Calculated properties

O interstitial near the interface of SiO₂ on the (0001) and (000-1) faces of 4H-SiC, model 3, interface 1, 4H-SiC(0001) (Si face) against a-SiO₂, site 2.8 Å into the SiO₂, nearest neighbours 2 Si for charge 0 and 2 Si for charge -2 by TASK (remark: one site in one model; the defect moves or rebonds away from this site; the same calculation in HSE06 missed its lab check) → effective correlation energy U (charge -1) 1.55 eV
extra oxygen atom in an interstitial position near the boundary between Al₂O₃ (amorphous) and In₂O₃(001) (bixbyite), inside the amorphous Al₂O₃ film, 0.4 Å off interface 2, +2 state bonded to 2 aluminum and 1 indium, -2 state bonded to 4 aluminum by HISS (remark: one site in one model; the defect moves or rebonds away from this site; its depth differs with its charge; a lower state of another sort isn't counted; the same calculation in HSE06 missed its lab check) → effective correlation energy U (charge +1) 0.72 eV
an N vacancy near the interface of Si3N4 on the polar faces of GaN, 3.7 Å into the amorphous Si3N4 from interface 2, the N face, (000-1), of GaN against Si3N4, at a site bonded to 3 Si by r2SCAN meta-GGA (remark: one site in one model; includes a wider rearrangement of the stack; not converged with the cell's size; the same calculation in HSE06 missed its lab check) → effective correlation energy U (charge +2) 0.16 eV
N-vacancy defect near the interface between Al₂SiO₅ and GaN(0001), 0.8-Å depth in GaN relative to interface 2, (000-1) (N-polar) GaN face adjoining Al₂SiO₅, bonded to 3 Ga plus 1 Si atoms by HSE06 hybrid DFT (remark: one site in one model; not converged with the cell's size; this method missed its lab check) → effective correlation energy U (charge -2) 0.24 eV
interstitial O in amorphous In-Ga oxide (In:Ga = 2:1), at a site where it rests at charge 0 as a peroxide ion, with O bonded to Ga at 2.07 Å, In at 2.31 Å, In at 2.55 Å, and O bonded to In at 2.14 Å, In at 2.19 Å by HISS (remark: a learned potential made the glass; not checked against measurements, and a related check on crystals missed; a single hole may be bound too weakly; one site in one model) → effective correlation energy U -1.10 eV
a Ga vacancy near the interface of HfO2 on GaN(0001), 6.1 Å into the GaN from interface 1, the Ga face, (0001), of GaN against HfO2, at a site bonded to 4 N by HISS (remark: one site in one model; a broken-symmetry spin state; the same calculation in HSE06 missed its lab check) → effective correlation energy U (charge 0) 0.54 eV
O-vacancy defect near the interface between SiO₂ and GaN(1-100), 3.9 Å from interface 1 in a-SiO₂, coordinated by 2 Si by r2SCAN meta-GGA (remark: one site in one model; the same calculation in HSE06 missed its lab check) → effective correlation energy U (charge +1) -0.90 eV
Ga-on-Si substitutional defect near the amorphous SiO₂/amorphous InGaZnO₄ heterointerface, 1.3 Å from interface 1 in a-SiO₂, coordinated by 4 O by HSE06 hybrid DFT (remark: one site in one model; involves a charge at which the stack's own anions bond to each other; this method missed its lab check) → effective correlation energy U (charge 0) -0.40 eV